Computed values

B(i)^0 in Ba2 Ca1 Mg3 (No. 123) (supercell of 24 atoms) was studied in HSE, where its near-Fermi-level density of states (DOS, window half-width ≈ 0.4 eV) equals 0.747 states/eV per atom.
C(i)^0 in Pd12 W1 (No. 204) (supercell of 26 atoms) was studied in HSEsol, where its near-Fermi-level density of states (DOS, window half-width ≈ 0.4 eV) equals 0.529 states/eV per atom.
Within r2SCAN+D3(BJ), ordered PdSe0.25S1.75 (No. 156) is found to have a near-Fermi-level density of states (DOS, window half-width ≈ 0.4 eV) of 0.315 states/eV per atom and a formation energy referenced to the P-3m1 phases of PdSe2 and PdS2 of 1.908 meV per atom.
Re(Nb) in A15 Nb3Ge (No. 223) (1/24 substitution) was studied in r²SCAN, where its near-Fermi-level density of states (DOS, window half-width ≈ 0.4 eV) equals 0.952 states/eV per atom.
Within GGA-PBEsol, a neutral Ti-on-Sb antisite in Zr3Ti3GaSb2 (P-62m) (27-atom cell) is found to have a near-Fermi-level density of states (DOS, window half-width ≈ 0.4 eV) of 0.840 states/eV per atom.
Cr2 Ge1 Se6 V1 (No. 146) was studied in r²SCAN, where its near-Fermi-level density of states (DOS, window half-width ≈ 0.4 eV) equals 0.307 states/eV per atom, its spin polarization around the Fermi energy equals 45.24 % and its max. atomic spin moment ms equals 3.076 Bohr magnetons.
Sn(Ga) (10-fold site) in Ga4 Ir2 Sc1 (No. 166) (1/16 substitution) was studied in AM05, where its near-Fermi-level density of states (DOS, window half-width ≈ 0.4 eV) equals 0.445 states/eV per atom.
Within OFR2, Pb substituting for As in PdAsO4 (I41md) (1 in 6) is found to have a near-Fermi-level density of states (DOS, window half-width ≈ 0.4 eV) of 0.295 states/eV per atom.
Within HSE, Al6 Nb1 V1 (No. 123) is found to have a near-Fermi-level density of states (DOS, window half-width ≈ 0.4 eV) of 0.136 states/eV per atom.
Co2 Fe1 Ge1 Si1 (No. 51) was studied in optB86b-vdW, where its near-Fermi-level density of states (DOS, window half-width ≈ 0.4 eV) equals 0.851 states/eV per atom, its spin polarization around the Fermi energy equals -30.93 % and its max. atomic spin moment ms equals 1.984 Bohr magnetons.
Within SCAN, Ir3 O8 W1 (No. 71) is found to have a near-Fermi-level density of states (DOS, window half-width ≈ 0.4 eV) of 0.418 states/eV per atom.
Mo(Ta)^0 in Mo1 Nb1 Rh1 Ta1 (No. 216) (supercell of 32 atoms) was studied in OFR2, where its near-Fermi-level density of states (DOS, window half-width ≈ 0.4 eV) equals 0.871 states/eV per atom.
Within GGA-PBEsol, a neutral Pd vacancy (site 7 of 7) in Pt3Pd13 (Amm2) (32-atom cell) is found to have a near-Fermi-level density of states (DOS, window half-width ≈ 0.4 eV) of 1.611 states/eV per atom.
V(As)^0 (site 2 of 3) in As5 P1 Y6 (No. 12) (supercell of 36 atoms) was studied in TM, where its near-Fermi-level density of states (DOS, window half-width ≈ 0.4 eV) equals 0.208 states/eV per atom.
Ti(Sb)^0 in Ni1 Sb4 Sn1 Ti10 (No. 5) (supercell of 32 atoms) was studied in GGA-PBEsol, where its near-Fermi-level density of states (DOS, window half-width ≈ 0.4 eV) equals 1.095 states/eV per atom.
Ga(C)^0 in C1 Ga1 Hf2 (No. 160) (supercell of 28 atoms) was studied in LDA, where its near-Fermi-level density of states (DOS, window half-width ≈ 0.4 eV) equals 0.430 states/eV per atom.